Simulation summary

At the r2SCAN level, SrLaCuGe3 (Fmmm) shows a mean imaginary part of the interband dielectric function from 800 to 2500 nm of 16.
According to r2SCAN+rVV10, PuLa2Na3S6 (C2/m) has a m*_DOS (electrons) of 13 m₀, a NC (300 K) of 1.2e+21 cm⁻³, a CB1–CB2 separation within the CBM spin channel of 0.01 eV, a ΔE from CBM to opposite-spin CBM of 0.53 eV, a valence band DOS mass of 11 m₀ and a valence-band effective DOS at 300 K of 9e+20 cm⁻³.
According to r2SCAN+rVV10, SrBaS2 (P4/nmm) has an in-plane electron effective mass m*ab of 0.35 m₀ and an electron m* (∥ c) of 1.6 m₀.
According to r2SCAN, Pd2Y (P6/mmm) has a heat of formation of -0.7 eV atom⁻¹.
According to r2SCAN, CuIrRh (P6_3mc) has a heat of formation of 0.1 eV atom⁻¹.
According to r2SCAN+U, Tl2UF7 (C2/c) has a m*_DOS (electrons) of 16 m₀, a NC (300 K) of 1.7e+21 cm⁻³, a CB1–CB2 separation within the CBM spin channel of 0.15 eV, a valence band DOS mass of 25 m₀, a valence-band effective DOS at 300 K of 3.1e+21 cm⁻³ and an energy separation to the next valence band of the same spin of 0.66 eV.
At the r2SCAN+rVV10 level, AsPS3 (Ima2) shows a ⟨V_Bader⟩(As) of 24.1 Å^3, a ⟨V_Bader⟩(P) of 12.1 Å^3 and a ⟨V_Bader⟩(S) of 31.7 Å^3.
At the r2SCAN level, Fe5Pt6Al (Cmmm) shows a d ln M/d ln V of 0.44 and a bulk modulus (K) of 213 GPa.